B<sub>2</sub>O<sub>20</sub>Os<sub>14</sub>Ta<sub>4</sub>Th<sub>11</sub> in P4/mmm, tetragonal by r²SCAN -> volume 14.8 Å³ per atom
O<sub>3</sub>Rh<sub>4</sub> in R-3m, rhombohedral by r²SCAN -> net moment 0.00 μB per atom
CuO<sub>5</sub>RuSr in C2/c, monoclinic by r²SCAN -> energy of formation -1.42 eV per atom
Sr3SnOS4 in Pnma by r²SCAN -> energy of formation -1.88 eV per atom
IrMnTi<sub>2</sub> in P4/mmm, tetragonal by r²SCAN -> volume 14.0 Å³ per atom
Sr5Mn2O9 in C2/m by r2SCAN+U -> volume 13.5 Å³ per atom
Bi<sub>2</sub>CoCuO<sub>6</sub> in P1, triclinic by HSE06+D3 -> energy of formation -0.99 eV per atom
Nb<sub>3</sub>O<sub>7</sub> in I4/mmm, tetragonal by r²SCAN -> bulk modulus 185 GPa
ordered In<sub>0.5</sub>Al<sub>1.5</sub>O<sub>3</sub> in P4<sub>2</sub>/mcm, tetragonal by r²SCAN -> volume 10.2 Å³ per atom
O<sub>7</sub>Sn<sub>2</sub>W in P2<sub>1</sub>, monoclinic by r2SCAN+rVV10 -> net moment 0.00 μB per atom
Ir<sub>3</sub>Mn in P6<sub>3</sub>/mmc, hexagonal by r²SCAN -> shear modulus 132 GPa, Young's modulus 342 GPa
perovskite bismuth indate in Pna2<sub>1</sub>, orthorhombic, (110) slab by r²SCAN -> ionization potential 5.65 eV
GaOPZn in P2<sub>1</sub>, monoclinic by r2SCAN+rVV10 -> density 4.72 g/cm³, energy above competing phases 65 meV/atom, cohesive energy 3.83 eV/atom, states at Fermi level 0.03 per eV per atom
Cu<sub>4</sub>S<sub>6</sub>Ti<sub>3</sub> in P2<sub>1</sub>/m, monoclinic, (100) slab by r²SCAN -> work function 4.82 eV
Hf<sub>3</sub>Pd<sub>4</sub>Sn<sub>4</sub>V in P-43m, cubic, double counting: fixed, bands: pbesol, kelvin: 600 by PBEsol+DMFT at 600 K with a fixed double counting, paramagnetic -> paramagnet's gap by DMFT 0.0 eV, mass enhancement by DMFT 2.41, electronic heat capacity coefficient γ by DMFT, per formula unit 60.0 mJ/(mol K²), paramagnet's largest lasting local moment along one axis by DMFT 1.78 μB, largest instantaneous local moment along one axis by DMFT 2.56 μB
Cu<sub>2</sub>O<sub>4</sub>Zn<sub>3</sub> in Pc, monoclinic by r²SCAN -> energy of formation -1.22 eV per atom
La2Ni2O5 in C2/c by r2SCAN+U -> computed band gap 2.29 eV
Sc2Mn5 in P1 by r²SCAN -> energy of formation -0.10 eV per atom
HgS<sub>4</sub>Y<sub>2</sub> in I-4m2, tetragonal by r2SCAN+rVV10 -> bulk modulus 81 GPa
BFeMn in C2/m, monoclinic, (001) slab by r²SCAN -> work function 3.87 eV
KAu2As in I-42d by r2SCAN+rVV10 -> volume 30.9 Å³ per atom
Ag<sub>2</sub>IrO<sub>6</sub>W in P-1, triclinic by r²SCAN (remark: the magnetic order is undecided) -> largest atomic moment 0.18 μB, magnetisation 0.02 T, size of the spin polarisation at Fermi level 30 %, lead of parallel spins over the best other order -2 meV per magnetic atom
Be11CN6 in R3 by diffusion Monte Carlo on cohesion (with LDA's fixed nodes) -> cohesive energy by diffusion Monte Carlo 5.09 eV per atom
AuIrO<sub>4</sub> in P2/m, monoclinic by r²SCAN (remark: the magnetic order is undecided) -> net moment 0.00 μB per atom
Zr2CrGe2 in P4/mbm by r²SCAN -> volume 18.1 Å³ per atom
BiC<sub>2</sub>CuO<sub>6</sub> in P-1, triclinic by r2SCAN+rVV10 -> energy of formation -1.26 eV per atom
LaN<sub>4</sub>ScSr<sub>3</sub> in C2/c, monoclinic by r²SCAN -> density 4.77 g/cm³, energy above competing phases 51 meV/atom, cohesive energy 4.76 eV/atom
NbSn in C2/m, monoclinic, treated as non-magnetic by r²SCAN -> volume 21.6 Å³ per atom
CuNi<sub>2</sub>O<sub>5</sub>Pt in C2/m, monoclinic by r2SCAN+U -> density 7.90 g/cm³, energy above competing phases 63 meV/atom
Co<sub>2</sub>GeSn<sub>2</sub> in Pmma, orthorhombic by r²SCAN -> density 7.77 g/cm³, energy above competing phases 89 meV/atom, cohesive energy 3.92 eV/atom, states at Fermi level 0.35 per eV per atom
F<sub>2</sub>SeW in Pnnm, orthorhombic by r2SCAN+U+rVV10 -> largest atomic moment 1.40 μB, magnetisation 0.00 T, lead of parallel spins over the best other order -89 meV per magnetic atom
O<sub>5</sub>OsSb in P2<sub>1</sub>/c, monoclinic by r2SCAN+rVV10 -> energy of formation -1.29 eV per atom